Simulation summary

At the r2SCAN+rVV10 level, the reaction Ti-O + CH3OH → Ti-OCH3 + H-O of one molecule with one Ti-O bond in TiO2 in the amorphous state (initial state with the molecule next to one 1.84 Å bond chosen for a low-lying TS, where the attacked Ti has 6 O neighbors and the leaving O has 2 Ti, at 101° to that bond) (remark: a learned potential made the glass; other bonds change too) shows a distance between the attacked Ti and the leaving O of 1.98 angstrom, a distance between the attacked Ti and the O of the molecule of 2.11 angstrom, an O(molecule)–H(transferred) distance of 0.98 angstrom and an internuclear distance r from the migrating H to the leaving-group O of 2.40 angstrom.